DFT results

[DFT-r2SCAN] S substituting for Ni at the metastable form of the coincidence interface of Si-terminated NiSi2(111) with N-terminated TiN(111), one solute atom per 0.88 nm², matched at 7:12 surface cells, rotated by 10.9°, TiN strained by -2.8% and -2.8% (remark: not checked against measurements; an idealized interface, with no sites tried inside the TiN; the clean interface may be only metastable; the fracture surfaces are metastable; the conductor would break within itself first): E_FS^seg, bulk NiSi2 substitutional site to NiSi2 fracture surface (negative if bound) = -5.58 eV
[B2GP-PLYP-D3(BJ)//ωB97X-D3(BJ)] fragmentation of an isolated CH3CHF2 molecule into CHF2⁻ and CH3 upon electron attachment, parent molecule: 1,1-difluoroethane (remark: not checked against measurements): thermochemical threshold at 0 K = 3.41 eV
[scalar-relativistic CCSD(T)] isolated As⁰–Rb⁰ atom pair, zero of energy at infinitely separated atoms, lowest electronic state obtained (remark: not checked against measurements): two-body interaction energy at 1.5 Å separation = 22.16 eV, two-body interaction energy at 1.6 Å separation = 15.17 eV, two-body interaction energy at 1.8 Å separation = 7.255 eV, two-body interaction energy at 2 Å separation = 3.553 eV, two-body interaction energy at 2.2 Å separation = 1.766 eV, two-body interaction energy at 2.4 Å separation = 0.601 eV
[transition-state theory on rev-vdW-DF2//r2SCAN+rVV10 (no better than guessing on published processes)] W(110) (clean) vs. a-SiO2 (4.1 OH nm⁻²), initial uptake of bis(cyclopentadienyl)dimethylhafnium after the inhibitor acetylacetone (enol) (100 Pa; a layer with a one-molecule gap in each cell wherever it stays), gas-phase precursor at a pressure of 10 Pa (remark: this method missed its lab check on sticking probabilities; first steps on ideal surfaces, not a film's selectivity; one patch of a glass that a learned potential made; the limits are for a further step that takes 1 s or no time; the slab has a lower form; this approach missed its lab check on selectivity; uptake on W(110) is rough): lower limit of log10 of the uptake-rate ratio W(110)/SiO2 at 250 °C = -12.7, lower limit of log10 of the uptake-rate ratio W(110)/SiO2 at 350 °C = -13.6, upper limit of log10(R_W(110)/R_SiO2) for uptake at 250 °C = 0.1, upper limit of log10(R_W(110)/R_SiO2) for uptake at 350 °C = -0.5
[rev-vdW-DF2//r2SCAN+rVV10] wurtzite CoO(0001) with 5.7 bridging OH per nm² (a model of cobalt's native oxide), reaction O-H* + MoO2Cl2 → O-MoO2Cl* + HCl at a full inhibitor layer of acetic acid (bound by AcOH + OH* → C2H3O2* + H2O; 5.7 per nm²), less one molecule per cell,, 1.40 nm² cell (remark: not checked against measurements; this method nearly closes the oxide's gap): ΔE_r for forming the adsorbed products from the non-interacting reactants = -1.21 eV, net reaction energy with reactants and products at infinite separation = -0.82 eV
[r2SCAN+rVV10] ZrO2, tetragonal, S.G. P42/nmc, cation sites 12.5% La and 12.5% Ta, fully relaxed, single Zr24La4Ta4O64 SQS (remark: not checked against measurements; the tetragonal cell is distorted, and is tetragonal only on average): Hill-averaged bulk modulus = 186 GPa, isotropic aggregate shear modulus, (G_V + G_R)/2 = 58 GPa
[LAK on r2SCAN geometries] amorphous In-Ga oxide (In:Ga = 3:1), O atom (bonded to 2 In and 1 Ga; to 3 In and 1 Ga without the defect; 2.26 Å from the defect) at an O vacancy (charge 0; the missing O was bonded to 3 In and 1 Ga; nearest metals Ga at 1.5 Å, In at 1.8 Å, In at 2.4 Å, In at 3.3 Å and Ga at 3.3 Å) (remark: such values missed their lab check; a learned potential made the glass): ¹⁷O quadrupolar coupling constant C_Q = 4.41 MHz
[DFT-r2SCAN] amorphous InGaZnO4 of low density (5.24 g/cm³), In atom (bonded to 5 O; 3.31 Å from the defect) at an O vacancy holding one H (charge +1; as H on metal; the missing O was bonded to 2 In and 2 Zn; nearest metals In at 2.2 Å, Zn at 2.3 Å, Zn at 3.2 Å, In at 3.3 Å and Ga at 3.5 Å) (remark: such values missed their lab check, which had only other elements; a learned potential made the glass; includes a lasting rearrangement of the glass): C_Q(¹¹⁵In) = -314 MHz, η (EFG) = 0.55
[RPBE//rev-vdW-DF2] reaction MoO(Cp)* → MoO* + (Cp)* on Mo(321): energy barrier for the surface reaction from the adsorbed initial state = 0.30 eV
[harmonic transition-state theory on optB88-vdW//rev-vdW-DF2] the reaction RhCp(CO)2* + H* → Rh(CO)2* + CpH* on Rh(211) (remark: the same calculation in rev-vdW-DF2 missed its lab check on barriers; a bond is so stretched that an adsorbate may be little more than its pieces; the saddle is only one stage's, and another may be higher; DFT didn't follow the whole path): lg(k_f/s⁻¹) at 200 °C, site-normalised, unit coverages = 3.2, lg(k_f/s⁻¹) at 300 °C, site-normalised, unit coverages = 4.9, lg(k_f/s⁻¹) at 400 °C, site-normalised, unit coverages = 6.1
[DD-PBE0 on HSE06 geometries] α-Al2O3, V_Al–Si_Al center, charge 0, spin 1, about C1 symmetry, nucleus: Al with 6 O at 1.82 to 1.99 Å, 1.94 Å from the atom with the most spin (remark: the isotropic part lacks core polarization): isotropic component of the aluminum-27 hyperfine interaction = -11.7 MHz, ²⁷Al anisotropic hyperfine constant b (A∥ = a + 2b) = 0.67 MHz
[DFT-r2SCAN] amorphous In-Zn oxide (In:Zn = 2:1), O atom (neighbours Zn at 2.00 Å (which has 4 O), Zn at 2.01 Å (4 O), In at 2.15 Å (6 O), Zn at 2.20 Å (5 O)), defect-free, quenched sample 2 (remark: not checked against measurements; a learned potential made the glass): initial-state ΔBE(O 1s) vs. the O mean in the defect-free film = 0.00 eV
[RPBE on r2SCAN+rVV10 geometries] hexagonal wurtzite AlN(0001) slab between the C-terminated (111) surfaces of two TaC electrodes shorted together, 8-cation-layer monodomain film, abrupt interfaces, NaCl-type TaC strained to match (remark: the same calculation in HSE06 missed its lab check): n-type SBH (polarization away from the interface) = 1.32 eV, n-type Schottky barrier with polarisation pointing towards the interface = 2.92 eV, φ_Bp at the interface where P points from the electrode into the film = 3.06 eV, p-type Schottky barrier with polarisation pointing towards the interface = 1.46 eV
[DFT-r2SCAN] alpha-Si3N4, Pd_i (remark: this charge state isn't settled): distance between Pd and its nearest neighbor N in the +2 charge state = 2.35 Å
[PBEsol on r2SCAN geometries] amorphous SiO2 between TaN(001) electrodes with 4.0 more O per nm², model's 3 Ta atoms bonded to five N in the electrode in a stack (remark: atoms' shifts narrowly missed their lab check; one small model of the interface): mean initial-state Ta 4f BE shift vs. the mean BE inside the electrode = 0.06 eV, minimum initial-state contribution to the Ta 4f binding-energy shift, measured from the mean line inside the electrode = 0.01 eV, maximum initial-state contribution to the Ta 4f binding-energy shift, measured from the mean line inside the electrode = 0.08 eV
[DD-PBE0 on HSE06 geometries] monoclinic HfO2, Mn_Hf, charge 0, spin 3/2, about C1 symmetry, nucleus: O with 1 Mn at 1.93 Å and 2 Hf at 2.14 to 2.19 Å, 1.93 Å from the atom with the most spin: ¹⁷O Fermi contact term = 2.03 MHz, ¹⁷O dipolar hyperfine coupling T (A∥ = a_iso + 2T) = 4.73 MHz, ¹⁷O C_Q = -5.74 MHz, Voronoi spin population of the atom = -0.013 electrons
[HSE06 (relaxed in HSE06)] one added water molecule (whole or as two hydroxyls) in amorphous In-Zn oxide (In:Zn = 1:1), at a site beside a void where it rests at charge 0 as two hydroxyls, with O bonded to Zn at 1.91 Å, Zn at 2.03 Å, In at 2.34 Å, and O bonded to Zn at 1.97 Å, In at 2.23 Å, Zn at 2.29 Å (remark: a learned potential made the glass; not checked against measurements, and a related check on crystals missed; one site in one model): relative energy of the two-OH form (intact molecule taken as zero) = -0.55 eV
[scalar-relativistic r2SCAN] isolated Ti⁰–Br⁰ atom pair, for the lowest-energy unrestricted determinant found (remark: spin-contaminated, so the true ground state's may differ): net number of unpaired electrons at 1.3 Å = 1, net number of unpaired electrons at 1.4 Å = 1, net number of unpaired electrons at 1.5 Å = 1, net number of unpaired electrons at 1.6 Å = 1, net number of unpaired electrons at 1.8 Å = 1
[TASK on r2SCAN geometries] heavily doped SiGe (F-43m) with 3.7% substitution of Si by P ([P] = 8.7×10²⁰ cm⁻³), ordered alloy, periodically repeated neutral dopants, lattice constants fixed at the undoped r2SCAN values, no SOC (remark: not checked against measurements): energy of the L-point electron valley measured from the conduction-band edge, without doping = 0.541 eV, doping-induced change in the conduction valley offset E_L − E_c = -0.076 eV
[r2SCAN+rVV10] monoclinic (P21/c) HfO2 with In on 6.25% of the cation sites and Nb on 6.25% of the cation sites, stress-free, one quasi-random Hf28In2Nb2O64 cell: ρ = 9.765 g cm⁻³, effective polar phonon frequency = 340 1/cm
[DFT-r2SCAN] cubic Ir (Fm-3m, No. 225), uniaxial tension along [100] superimposed on a constant hydrostatic pressure of 4 GPa, other stress components relaxed, stress and strain relative to the hydrostatic state (remark: past the first instability in r2SCAN): transverse strain ε_[010] under an applied tensile strain of 27.5% = -5.6 %, transverse strain ε_[010] under an applied tensile strain of 30% = -5.9 %, transverse strain ε_[010] under an applied tensile strain of 32.5% = -6.3 %
[PBE0-D3(BJ)] gaseous TaCl4(NEtMe): molecular dipole = 4.74 D, HOMO energy level = -7.98 eV, calculated ε_LUMO − ε_HOMO = 5.05 eV, ZPE = 304.6 kJ/mol, entropy at 298 K and standard pressure = 505 J/(mol K), calculated harmonic wavenumber of the strongest IR absorption band = 356 1/cm
[PW6B95-D3(BJ)//ωB97X-D3(BJ)] reactant complex of the gas-phase reaction Al(CH3CH(CH3)O)(CH3)2 + cyclo[OSiH2OSiH2OSiH2OSiH2] → Al(OSiH2OSiH2OSiH2OSiH2CH3)(CH3CH(CH3)O)(CH3), singlet; second reactant: a molecular model of a siloxane ring of four Si; surface modeled: silica (remark: not checked against measurements): enthalpy minus the summed enthalpies of the isolated reactants, all at 298 K = -101.0 kJ/mol
[r2SCAN-D4//ωB97X-D3(BJ)] gaseous MoMeF, name: fluoro(methyl)molybdenum (remark: not checked against measurements; a ground state's spin is unsure): adiabatic electron affinity = 0.88 eV, vertical detachment energy of the anion = 2.00 eV
[ωB97M-V//ωB97X-D3(BJ)] the gas-phase dissociative electron attachment e⁻ + MoCp2H2 → MoCp2H⁻ + H (remark: not checked against measurements): thermochemical threshold at 0 K = 2.19 eV
[DFT-HSE06] wurtzite GaN (P63mc, No. 186), H_i–V_N center, M_tot = 0 μ_B at q = +2, M_tot = 1 μ_B at q = +1 (remark: one charge is never the lowest (negative U)): total mass-weighted distortion ΔQ (+2/+1) = 3.00 amu^½ Å, ΔR_max between charge states +2 and +1 = 0.78 Å
[r2SCAN+rVV10] ZrO2:Sc (Pca2₁, 6.25% cation-site substitution, 1.56% of O sites vacant for charge balance), film orientation (001), biaxial strain 0%, one Zr30Sc2O63 SQS, switching path: uniform, via Pbcm, oxygen through the cation planes (remark: not checked against measurements): switching barrier E_b = 134.9 meV per formula unit, energy of the polarization-reversed state with respect to the starting state, for a fixed dopant arrangement = 1.5 meV per formula unit, ferroelectric polarization P_s along c, half of the total reversal 2P_s = 66.4 μC cm⁻²
[rev-vdW-DF2] O replacing one Rh atom at a depth of 3.3 Å in Si-terminated RhSi(011) (MnP structure), oxygen atom shifts off its nominal site on relaxing, crystal axes b < a < c (remark: this method missed its lab check on pure metals): O-for-Rh substitutional energy with μ(O) = E(H2O, gas) − E(H2, gas) and μ(Rh) = E(solid Rh) per atom = 2.40 eV
[r2SCAN+rVV10] amorphous Ta2O5, reaction Ta-O + H2O → Ta-OH + H-O of one molecule with one Ta-O bond, at one 1.81 Å bond picked as typical, with the attacked Ta bonded to 5 O, and the leaving O to 2 Ta at an angle of 141° to the bond (remark: not checked against measurements; a learned potential made the glass; other bonds change too; the search is unsure in glasses with a metal): energy of the pre-reaction complex relative to the gas-phase molecule and the bare glass = -0.36 eV
[r2SCAN+rVV10] clean Si0.75Ge0.25(001)-2×1, strained to the lattice of Si (−1.0%), reaction PH3(g) → PH2* + H* (dissociative adsorption) at the two atoms of one dimer (bare Si and bare Si), 2.36 nm² cell (remark: one random arrangement of the alloy): d_P-Si (new bond, final state) = 2.27 Å, d_H-Si (new bond, final state) = 1.49 Å
[ωB97M-V//ωB97X-D3(BJ)] gas-phase dissociative ionization e⁻ + ScMe2(OH) → ScMe2 + OH⁺ + 2 e⁻ (remark: not checked against measurements): thermochemical threshold at 0 K = 18.50 eV
[ωB97M(2)//PBE0-D3(BJ)] gas-phase reaction SeHBr → Se + HBr (remark: not checked against measurements; the products need a change of spin): ΔH^‡(298 K), single step = 216.0 kJ/mol